Simulation summary

Formula, Symmetry, System, Theory, Remark, Isotropic hyperfine parameter a for ⁴⁷Ti [MHz]
rutile TiO2, P42/mnm, "Al on Ti's site next to F on O's site, charge -1, spin 1/2, about C1 symmetry, nucleus: Ti with 6 O at 1.92 to 2.00 Å, 3.57 Å from the atom with the most spin, mean of 2 alike", DD-PBE0 on HSE06 geometries, "hardly checked against measurements for such a metal; much of the isotropic part may be the PAW potential's error; the orbital term is left out, and may be large", -2.05